First-principles data

Formula	Symmetry	System	Theory	Result
CuPdZnGa	F-43m	-	r2SCAN+rVV10	energy of formation -0.35 eV per atom
tetragonal RuSiY2	P4/mmm	in the Y2RuAl lattice	PBEsol	resistivity times mean free path, ρλ (in the basal plane) 15.85 10⁻¹⁶ Ω m²; resistivity times mean free path, ρλ (along c) 11.18 10⁻¹⁶ Ω m²
trigonal CoFS	P3m1	-	rVV10	volume 13.9 Å³ per atom
monoclinic PSe2Ti2	C2/m	-	r2SCAN+D3(BJ)	lattice constant a 6.068 Å; lattice constant b 3.505 Å; lattice constant c 9.117 Å; density 5.000 g/cm³; mean distance to the nearest neighbour 2.500 Å; mean distance from Ti to its 6 nearest neighbours 2.508 Å